Computed values

bare α-Al2O3(0001), C atom (in CHO2; bonded to H and 2 O) of reacted HCOOH (split into CHO2 (on Al) and H (on O)), coverage 0.73 per nm² by r²SCAN ΔSCF on r²SCAN+rVV10 geometries (remark: not checked against measurements; other products may be lower) -> initial-state part of the C 1s shift (relative to C bonded to H and 2 O in gaseous HCOOH) -0.67 eV
clean TiN(100) slab, C atom (bonded to N and 2 C; 4.2 Å above the adsorbate-free surface's top heavy atom) of intact adsorbed benzotriazole, coverage = 0.86/nm2 by r²SCAN ΔSCF on r²SCAN+rVV10 geometries (remark: not checked against measurements) -> initial-state part of the C 1s shift (relative to C bonded to N and 2 C in gaseous benzotriazole, 1.36, 1.39 and 1.41 Å from its heavy neighbours, after adding the adsorbate-free surface's work function) -0.10 eV
bare Ru(0001) slab, C atom (in C8H8O2Ru; bonded to 2 H and 2 C; one of 2 alike) of reacted tricarbonyl(1,3-cyclohexadiene)ruthenium (split into C8H8O2Ru (on Ru) and CO (on Ru)), coverage = 0.99/nm2 by r²SCAN ΔSCF on r²SCAN+rVV10 geometries (remark: not checked against measurements; other products may be lower) -> initial-state part of the C 1s shift (relative to C bonded to 2 H and 2 C in gaseous Ru(chd)(CO)3, after adding the adsorbate-free surface's work function) 0.68 eV